DFT results

C15 NbCr2 [Fd-3m], +2.4% biaxial strain in the (001) plane by DFT (PBEsol) -> D<sub>calc</sub> 7.957 g/cc, average nearest-neighbor distance ⟨d<sub>NN</sub>⟩ 2.541 Å, shortest Nb–neighbor distance in the first coordination shell 2.785 Å, distance from Nb to its farthest first-shell neighbor 2.991 Å, lattice strain perpendicular to the (001) planes -3.231 % [experimental value: unstrained NbCr2 (Fd-3m): density 7.7 g/cm³]
TlPb [R-3m] by DFT (PBE) -> D<sub>calc</sub> 10.84 g/cc, average nearest-neighbor distance ⟨d<sub>NN</sub>⟩ 3.538 Å, unit-cell edge length a 3.553 Å, lattice constant c 17.30 Å, mean bond length between the Tl site and its 12 nearest neighbours 3.545 Å